* PtF$_4$(110) (Fdd2)/WSe$_2$(0001) (P6$_3$/mmc) interface: r²SCAN+rVV10 with HSE06 band edges valence offset (film less substrate) -1.16 eV, conduction offset (film less substrate) 0.725 eV
* MgHgSn2P4 in I-4: HSE06 least vertical distance from the electrons' band to the next, near its edge, in HSE06, up to 5 eV 0.95 eV
* NaTlO$_2$(10$\bar{1}$4) (R$\bar{3}$m) deposited on SnO$_2$(110) (P4$_2$/mnm), coincidence cell 2: r²SCAN+rVV10 work of separation 1.15 J/m², shortest distance across 2.08 Å, interface dipole -2.62 eV
* Im-3m Na(110) on P63/mmc VP(10-10): r²SCAN+rVV10 work of separation 1.12 J/m², shortest distance across 2.71 Å, contact potential -2.00 eV
* Mo$_3$B$_2$(100) (P4/mbm) deposited on SrSn(010) (Cmcm): r²SCAN+rVV10 work of separation 1.99 J/m², shortest distance across 2.73 Å, contact potential 2.46 eV
* anti-rutile Ti$_2$N: r²SCAN density 4.95 g/cm³, energy above competing phases -53 meV/atom, cohesive energy 6.17 eV/atom, states at Fermi level 0.45 per eV per atom; vs expt.: density = 4.91 g/cm³ (X-ray density)
* Na$_2$S$_5$(110) (Pnma)/CuInSe$_2$(110) (I$\bar{4}$2d) interface: r²SCAN+rVV10 with HSE06 band edges valence offset (film less substrate) -0.868 eV, conduction offset (film less substrate) 1.17 eV
* Li(100) (Im$\bar{3}$m) deposited on PdTe(10$\bar{1}$0) (P6$_3$/mmc): r²SCAN+rVV10 work of separation 2.12 J/m², shortest distance across 2.54 Å, contact potential -1.89 eV
* SnS(100) (Pnma)/RbLaSe$_2$(0001) (R$\bar{3}$m) interface: r²SCAN+rVV10 with HSE06 band edges valence offset (film less substrate) -1.07 eV, conduction offset (film less substrate) -2.71 eV
* P63/mmc Co(0001) on P42/nmc ZrO2(101): r²SCAN+rVV10 shortest distance across 2.04 Å, interface dipole 0.556 eV
* Cd1 Cu2 In2 Se5 in C222$_1$: r²SCAN magnetic moment 0.00 μB per atom
* CoSi on an AlGaSb$_2$(001) substrate: r²SCAN interface energy 1.25 J/m²